DFT results

Within DFT-r2SCAN, Mg$_3$BN$_3$ (magnesium boron nitride) (P6$_3$/m, no. 176) (for T = 300 K) is found to have a lattice thermal conductivity κ$_L$ in the a direction of 14 W m-1 K-1, a b-direction phonon thermal conductivity k$_{ph}$ of 14 W m-1 K-1 and a κ$_L$ along c of 14 W m-1 K-1.
Within DFT-r2SCAN, Ba2B2O5 (P-1) is found to have a Fröhlich polaron constant α of conduction electrons of 3.23, an electron-polaron binding energy E$_b$ of 157 meV, a polaronic electron mass of 1.1 m_e and a ⟨ħω_LO⟩ of 46 meV.
Within DFT-r2SCAN, Cu2FeSnS4 (I-42m) is found to have a one-dimensional r.m.s. amplitude of vibration of copper atoms at 298 K of 0.124 Å, a one-dimensional r.m.s. amplitude of vibration of iron atoms at 298 K of 0.101 Å, a one-dimensional r.m.s. amplitude of vibration of tin atoms at 298 K of 0.095 Å and a one-dimensional r.m.s. amplitude of vibration of sulfur atoms at 298 K of 0.097 Å.
Al$_2$Te$_5$ (I4/m, no. 87) was studied in r²SCAN+rVV10, where its mean Al on-site force constant equals 128 N/m and its mean Te on-site force constant equals 95 N/m.
CsH3P2O7·H2O (P-1) was studied in DFT-r2SCAN, where its clamped-ion dielectric permittivity ε(∞) equals 2.28, its ε$_{ionic}$ equals 3.79, its index of refraction (n) equals 1.51, its birefringence Δn equals 0.030, its reflectance in the transparent region below the gap equals 0.041 and its electronic part of the polarisability (α$_{el}$) equals 14.1 Å³ per formula unit.
Within DFT-r2SCAN, KGaPH (P3m1, no. 156) is found to have a gravimetric heat capacity at constant volume (298 K) of 0.534 J/g·K.
CrSbF$_{10}$ (P2$_1$/c, no. 14) was studied in r²SCAN+U+rVV10 and HSE06, where its static relative permittivity equals 4.
VOBr (vanadium(III) oxybromide) (Pmmn, no. 59) (for T = 300 K) was studied in r²SCAN+U+rVV10, where its 50% quantile of the κ$_L$-weighted phonon frequency distribution for a 100 nm grain size equals 111 1/cm and its 90% quantile of the κ$_L$-weighted phonon frequency distribution for a 100 nm grain size equals 405 1/cm.
CaTa$_4$O$_{11}$ (P6$_3$22, no. 182) was studied in DFT-r2SCAN, where its hole Fröhlich mass equals 3.2 m_e and its m$_e$* (Fröhlich model) equals 5.6 m_e.
Within DFT-r2SCAN, Ba2Zn2As2O (C2/m) is found to have a Fröhlich polaron constant α of conduction electrons of 1.05, an electron-polaron binding energy E$_b$ of 30 meV, a polaronic electron mass of 0.39 m_e and a ⟨ħω_LO⟩ of 28 meV.
Valence-band holes in CsBrF$_6$ (cesium hexafluorobromate) (R$\bar{3}$, no. 148) was studied in HSE06+SOC (remark: The holes are so heavy that they may hop rather than move in bands, which the calculation assumes), where its S (600 K, doping 1e+18 cm⁻³) equals 830 μV K⁻¹, its S (600 K, doping 1e+19 cm⁻³) equals 631 μV K⁻¹, its S (600 K, doping 1e+20 cm⁻³) equals 432 μV K⁻¹ and its S (600 K, doping 1e+21 cm⁻³) equals 231 μV K⁻¹.
Within DFT-r2SCAN, CuInHfS$_4$ (Imma, no. 74) is found to have a frequency of the highest phonon mode of 369 1/cm, a DOS-weighted average phonon frequency ω$_{av}$ of 192 1/cm, a Debye temperature Θ$_D$ based on the mean phonon frequency ⟨ω⟩ of 368 K, a largest gap in the phonon spectrum of 0 1/cm, a ZPE of 35.7 meV per atom and a gravimetric heat capacity at constant volume (298 K) of 0.330 J/g·K.